First-principles data

Q: What does harmonic transition-state theory on optB88-vdW//rev-vdW-DF2 give for the reaction Ir(acac)(CO)2* → Ir(acac)(CO)* + CO* on Ir(211) precovered with 4.4 Al per nm² (1.82 nm² cell, acac: acetylacetonate) (remark: the same calculation in rev-vdW-DF2 missed its lab check on clean surfaces' barriers; an adsorbed state may be short-lived; only an estimate, as no saddle converged; may be too fast, as any rise to the separated fragments isn't counted)?
A: The log10 of the forward rate constant in s⁻¹ (200 °C) is 1.2, the log10 of the forward rate constant in s⁻¹ (300 °C) is 3.0 and the log10 of the forward rate constant in s⁻¹ (400 °C) is 4.3.

Task: estimate the harmonic transition-state theory on optB88-vdW//rev-vdW-DF2 result for the reaction ZrCp2Cl* → ZrCpCl* + (Cp)* on Si-terminated ZrSi2(021) (axes c < a < b) (remark: the same calculation in rev-vdW-DF2 missed its lab check on barriers; DFT didn't follow the whole path).
Answer: log10 of the forward rate constant in s⁻¹ (200 °C) 2.8, log10 of the forward rate constant in s⁻¹ (300 °C) 4.7, log10 of the forward rate constant in s⁻¹ (400 °C) 6.0 and log10 of the backward rate constant in s⁻¹ (300 °C, per site at unit coverages) 1.1

Task: estimate the harmonic transition-state theory on r2SCAN+rVV10//rev-vdW-DF2 result for the reaction Mo(PF3)* → Mo* + PF3* on Si-terminated hexagonal MoSi2(10-11) (remark: the same calculation in rev-vdW-DF2 missed its lab check on barriers; only an estimate, as no saddle converged).
Answer: log10 of the forward rate constant in s⁻¹ (200 °C) -0.4, log10 of the forward rate constant in s⁻¹ (300 °C) 2.1, log10 of the forward rate constant in s⁻¹ (400 °C) 3.8 and log10 of the backward rate constant in s⁻¹ (300 °C, per site at unit coverages) 5.4

Q: What does harmonic transition-state theory on rev-vdW-DF2 give for the decomposition of surface-bound Ni(CO)3 to surface-bound Ni(CO)2 and CO on aluminum-terminated NiAl(100) (remark: this method missed its lab check on barriers)?
A: The log10 of the forward rate constant in s⁻¹ (200 °C) is 12.5, the log10 of the forward rate constant in s⁻¹ (300 °C) is 12.5, the log10 of the forward rate constant in s⁻¹ (400 °C) is 12.5 and the log10 of the backward rate constant in s⁻¹ (300 °C, per site at unit coverages) is 1.1.

Task: estimate the harmonic transition-state theory on RPBE//rev-vdW-DF2 result for the reaction C2H6* → 2 CH3* on Al/Cu-terminated η2-CuAl(001) (axes b < c < a) (remark: the reactant is unbound in this method, so this means little).
Answer: log10 of the forward rate constant in s⁻¹ (200 °C) -10.0, log10 of the forward rate constant in s⁻¹ (300 °C) -6.0 and log10 of the forward rate constant in s⁻¹ (400 °C) -3.1

Task: estimate the harmonic transition-state theory on rev-vdW-DF2 result for SiH4* → SiH3* + H* over RuSi(110) in the CsCl structure type, Ru/Si-terminated, carrying 6.2 CO/nm² (slab cell with a surface area of 0.97 nm²) (remark: this method missed its lab check on clean surfaces' barriers; it may split as it lands).
Answer: log10 of the forward rate constant in s⁻¹ (200 °C) 6.6, log10 of the forward rate constant in s⁻¹ (300 °C) 7.8 and log10 of the forward rate constant in s⁻¹ (400 °C) 8.6

Task: estimate the harmonic transition-state theory on r2SCAN+rVV10//rev-vdW-DF2 result for the reaction Pt(CH2CHCH2)2* → Pt(CH2CHCH2)* + CH2CHCH2* on Si-terminated PtSi(011) (axes b < a < c) precovered with 5.7 I per nm² (slab cell with a surface area of 1.58 nm²) (remark: the same calculation in rev-vdW-DF2 missed its lab check on clean surfaces' barriers; the surface itself rearranges; the layer rearranges into a higher form than its reference, and a lower one may exist; an adsorbed state may be short-lived; may be too fast, as any rise to the separated fragments isn't counted).
Answer: log10 of the forward rate constant in s⁻¹ (200 °C) 10.5, log10 of the forward rate constant in s⁻¹ (300 °C) 11.0 and log10 of the forward rate constant in s⁻¹ (400 °C) 11.4

Task: estimate the harmonic transition-state theory on rev-vdW-DF2 result for the reaction Ru(C6H6)(chd)* → Ru(cyclo[CH2CHCHCHCHCH])(C6H6)* + H* on Al-terminated RuAl(100) precovered with 1.9 CH3CH(CH2)CH3 per nm² (1.61 nm² cell, chd: 1,3-cyclohexadiene) (remark: this method missed its lab check on clean surfaces' barriers; may be too fast, as any rise to the separated fragments isn't counted).
Answer: log10 of the forward rate constant in s⁻¹ (200 °C) 2.5, log10 of the forward rate constant in s⁻¹ (300 °C) 4.4, log10 of the forward rate constant in s⁻¹ (400 °C) 5.7 and log10 of the reaction probability per collision from the gas (300 °C, if the layer doesn't block it) -6.9

Q: What does harmonic transition-state theory on rev-vdW-DF2 give for dissociation of adsorbed Ru(CH3C(O)CHC(CH2)O)(acetylacetonate)2 into adsorbed Ru(acetylacetonate)2 and adsorbed CH3C(O)CHC(CH2)O on the (10-11) surface of ruthenium (acac: acetylacetonate) (remark: this method missed its lab check on barriers; close to its periodic image, so may depend on the cell's size)?
A: The log10 of the forward rate constant in s⁻¹ (200 °C) is 2.3, the log10 of the forward rate constant in s⁻¹ (300 °C) is 4.3 and the log10 of the forward rate constant in s⁻¹ (400 °C) is 5.7.

Q: What does harmonic transition-state theory on RPBE//rev-vdW-DF2 give for CHCC* → CCC* + H*, Al/Cu-terminated θ-CuAl2(101) (remark: the surface itself rearranges)?
A: The log10 of the forward rate constant in s⁻¹ (200 °C) is -3.9, the log10 of the forward rate constant in s⁻¹ (300 °C) is -0.9, the log10 of the forward rate constant in s⁻¹ (400 °C) is 1.2 and the log10 of the backward rate constant in s⁻¹ (300 °C, per site at unit coverages) is 4.5.

Task: estimate the harmonic transition-state theory on rev-vdW-DF2 result for the reaction Rh(acac)(cod)* → Rh(cyclo[CH2CH2CHCHCH2CHCHCH])(acac)* + H* on Rh(111) precovered with 11.4 Al per nm² (1.57 nm² cell, acac: acetylacetonate, cod: 1,5-cyclooctadiene) (remark: this method missed its lab check on clean surfaces' barriers; a bond is so stretched that an adsorbate may be little more than its pieces; the layer has a lower arrangement that the search missed; the search may have missed a lower arrangement of the layer; may be too fast, as any rise to the separated fragments isn't counted).
Answer: log10 of the forward rate constant in s⁻¹ (200 °C) 0.1, log10 of the forward rate constant in s⁻¹ (300 °C) 2.3 and log10 of the forward rate constant in s⁻¹ (400 °C) 3.9

Q: What does harmonic transition-state theory on r2SCAN+rVV10//rev-vdW-DF2 give for the reaction SiCl2CH3* → CH3* + SiCl2* on Ni/Si-terminated NiSi(010) (axes b < a < c) (remark: the same calculation in rev-vdW-DF2 missed its lab check on barriers)?
A: The log10 of the forward rate constant in s⁻¹ (200 °C) is 1.6, the log10 of the forward rate constant in s⁻¹ (300 °C) is 3.5, the log10 of the forward rate constant in s⁻¹ (400 °C) is 4.9 and the log10 of the backward rate constant in s⁻¹ (300 °C, per site at unit coverages) is -2.2.

Task: estimate the harmonic transition-state theory on r2SCAN+rVV10//rev-vdW-DF2 result for the reaction Si3H8* → SiH3SiH2* + SiH3* on Si-terminated IrSi(011) (axes b < a < c) precovered with 7.6 Si per nm² (slab cell with a surface area of 1.57 nm²) (remark: the same calculation in rev-vdW-DF2 missed its lab check on clean surfaces' barriers).
Answer: log10 of the forward rate constant in s⁻¹ (200 °C) 5.4, log10 of the forward rate constant in s⁻¹ (300 °C) 6.6, log10 of the forward rate constant in s⁻¹ (400 °C) 7.4, log10 of the backward rate constant in s⁻¹ (300 °C, per site at unit coverages) -5.0 and log10 of the reaction probability per collision from the gas (300 °C) -5.2

Task: estimate the harmonic transition-state theory on optB88-vdW//rev-vdW-DF2 result for SiF2N(CH3)2(a) → N(CH3)2(a) + SiF2(a), Ti5Si3(0001), Si/Ti termination (remark: the same calculation in rev-vdW-DF2 missed its lab check on barriers; the program warned about an electronic state; the barrier may be too low, as DFT didn't follow the whole path).
Answer: log10 of the forward rate constant in s⁻¹ (200 °C) 0.4, log10 of the forward rate constant in s⁻¹ (300 °C) 2.7, log10 of the forward rate constant in s⁻¹ (400 °C) 4.2 and log10 of the backward rate constant in s⁻¹ (300 °C, per site at unit coverages) 2.8

Task: estimate the harmonic transition-state theory on r2SCAN+rVV10//rev-vdW-DF2 result for Ta(CH3)3Cl2* → Ta(CH3)3Cl* + Cl* on Si-terminated TaSi2(10-12) with 7.9 Cl nm⁻² preadsorbed (slab cell with a surface area of 1.53 nm²) (remark: the same calculation in rev-vdW-DF2 missed its lab check on clean surfaces' barriers; the surface itself rearranges; the layer rearranges into a lower form than its reference; the layer has a lower arrangement that the search missed; counts from the reactant's rearranged layer; the top may be too high, as its layer is in a higher form than the reactant's; may include a further rebuilding of the surface; no saddle was found on the path; may be too fast, as any rise to the separated fragments isn't counted).
Answer: log10 of the forward rate constant in s⁻¹ (200 °C) 1.4, log10 of the forward rate constant in s⁻¹ (300 °C) 3.8 and log10 of the forward rate constant in s⁻¹ (400 °C) 5.5

Task: estimate the harmonic transition-state theory on rev-vdW-DF2 result for the elementary step Si2Cl6* → SiCl2SiCl3* + Cl* on the Co/Si-terminated CoSi(100) surface precovered by 2.6 acac nm⁻² (1.56 nm² cell, acac: acetylacetonate) (remark: this method missed its lab check on clean surfaces' barriers; getting through the layer probably has a higher barrier; may be too fast, as any rise to the separated fragments isn't counted).
Answer: log10 of the forward rate constant in s⁻¹ (200 °C) 2.8, log10 of the forward rate constant in s⁻¹ (300 °C) 4.3, log10 of the forward rate constant in s⁻¹ (400 °C) 5.4 and log10 of the reaction probability per collision from the gas (300 °C, if the layer doesn't block it) -8.5

Q: What does harmonic transition-state theory on optB88-vdW//rev-vdW-DF2 give for the reaction CH3CHC* → CH2CHC* + H* on Pt(111) (remark: the same calculation in rev-vdW-DF2 missed its lab check on barriers)?
A: The log10 of the forward rate constant in s⁻¹ (200 °C) is 4.3, the log10 of the forward rate constant in s⁻¹ (300 °C) is 5.8, the log10 of the forward rate constant in s⁻¹ (400 °C) is 6.9 and the log10 of the backward rate constant in s⁻¹ (300 °C, per site at unit coverages) is 7.4.

Task: estimate the harmonic transition-state theory on rev-vdW-DF2 result for the reaction HfCp(NH)Cl* → HfCp(NH)* + Cl* on Hf/N-terminated HfN(100) (remark: this method missed its lab check on barriers).
Answer: log10 of the forward rate constant in s⁻¹ (200 °C) 4.7, log10 of the forward rate constant in s⁻¹ (300 °C) 6.1, log10 of the forward rate constant in s⁻¹ (400 °C) 7.1 and log10 of the backward rate constant in s⁻¹ (300 °C, per site at unit coverages) 8.0

Q: What does harmonic transition-state theory on r2SCAN+rVV10//rev-vdW-DF2 give for the reaction CH2CHCH2* → CH2CCH2* + H* on Ni-terminated δ-Ni2Si(100) (axes b < a < c) precovered with 1.9 Cl per nm² (1.05 nm² cell) (remark: the same calculation in rev-vdW-DF2 missed its lab check on clean surfaces' barriers)?
A: The log10 of the forward rate constant in s⁻¹ (200 °C) is 0.9, the log10 of the forward rate constant in s⁻¹ (300 °C) is 3.0 and the log10 of the forward rate constant in s⁻¹ (400 °C) is 4.5.

Task: estimate the harmonic transition-state theory on RPBE//rev-vdW-DF2 result for the reaction Co(tmeda)Cl2* → Co(CH3N(CH3)CH2CHN(CH3)CH3)Cl2* + H* on Co/Si-terminated CoSi2(110) (tmeda: tetramethylethylenediamine) (remark: a much lower path may exist; further bonds break past the saddle).
Answer: log10 of the forward rate constant in s⁻¹ (200 °C) 8.2, log10 of the forward rate constant in s⁻¹ (300 °C) 9.4, log10 of the forward rate constant in s⁻¹ (400 °C) 10.2, log10 of the backward rate constant in s⁻¹ (300 °C, per site at unit coverages) 11.6 and log10 of the reaction probability per collision from the gas (300 °C) -10.8

Task: estimate the harmonic transition-state theory on rev-vdW-DF2 result for the surface reaction MoCl5_ads → MoCl4_ads + Cl_ads on Mo(321) with 7.2 × 10¹⁴ cm⁻² of preadsorbed CH3 (slab cell with a surface area of 1.11 nm²) (remark: this method missed its lab check on clean surfaces' barriers; the layer rearranges into a higher form than its reference, and a lower one may exist; the search may have missed a lower arrangement of the layer; may be too fast, as any rise to the separated fragments isn't counted).
Answer: log10 of the forward rate constant in s⁻¹ (200 °C) 9.4, log10 of the forward rate constant in s⁻¹ (300 °C) 9.9, log10 of the forward rate constant in s⁻¹ (400 °C) 10.4 and log10 of the reaction probability per collision from the gas (300 °C, if the layer doesn't block it) 0.0

Q: What does harmonic transition-state theory on optB88-vdW//rev-vdW-DF2 give for Si2Cl6* → SiCl2SiCl3* + Cl* on Si-terminated Mo3Si(110) with 7.4 Cl nm⁻² preadsorbed (slab cell with a surface area of 1.35 nm²) (remark: the same calculation in rev-vdW-DF2 missed its lab check on clean surfaces' barriers; the barrier may be too high, as the path starts above the reactants' lowest state; the layer rearranges into a higher form than its reference, and a lower one may exist; may be too fast, as any rise to the separated fragments isn't counted)?
A: The log10 of the forward rate constant in s⁻¹ (200 °C) is -12.1, the log10 of the forward rate constant in s⁻¹ (300 °C) is -8.0, the log10 of the forward rate constant in s⁻¹ (400 °C) is -5.1 and the log10 of the reaction probability per collision from the gas (300 °C, if the layer doesn't block it) is -19.7.

Q: What does harmonic transition-state theory on rev-vdW-DF2 give for the reaction Zr(CH3O)(MeCp)2(CH3)* → Zr(MeCp)2(CH3)* + CH3O* on Al-terminated D023-ZrAl3(110) (remark: this method missed its lab check on barriers; the barrier may be too low, as DFT didn't follow the whole path)?
A: The log10 of the forward rate constant in s⁻¹ (200 °C) is 3.0, the log10 of the forward rate constant in s⁻¹ (300 °C) is 4.6, the log10 of the forward rate constant in s⁻¹ (400 °C) is 5.8, the log10 of the backward rate constant in s⁻¹ (300 °C, per site at unit coverages) is -1.1 and the log10 of the reaction probability per collision from the gas (300 °C) is -4.6.

Q: What does harmonic transition-state theory on r2SCAN+rVV10//rev-vdW-DF2 give for BH2OC(CH3)(CHC(CH3)(O))(a) → BHOC(CH3)(CHC(CH3)(O))(a) + H(a) on nickel(111) (remark: the same calculation in rev-vdW-DF2 missed its lab check on barriers; a lower, chelated state may have been missed)?
A: The log10 of the forward rate constant in s⁻¹ (200 °C) is 12.2, the log10 of the forward rate constant in s⁻¹ (300 °C) is 12.4 and the log10 of the forward rate constant in s⁻¹ (400 °C) is 12.6.